- DyCu2Ge2 (space group I4/mmm): r2SCAN meta-GGA states at the Fermi level per eV per atom of its element (Dy 5d) 0.37, states at the Fermi level per eV per atom of its element (Cu 3d) 0.080, states at the Fermi level per eV per atom of its element (Ge 4s) 0.017, states at the Fermi level per eV per atom of its element (Ge 4p) 0.22
- TaV2WMo5 (space group Cmc21): r2SCAN meta-GGA volume 15 Å³/atom